Computed values

[RPBE//r²SCAN+rVV10] ZrF4 in the amorphous phase, reaction Zr* + 4 F* + 2 Zn(C2H5)2(g) → Zr vacancy + ZrF2(C2H5)2(g) + 2 ZnF(C2H5)(g) at a top Zr atom (originally bonded to 6 F), 1.39 nm² supercell (remark: r2SCAN+rVV10 missed its lab check on which materials etch; one site of one small amorphous model): overall reaction energy per atom removed = 3.86 eV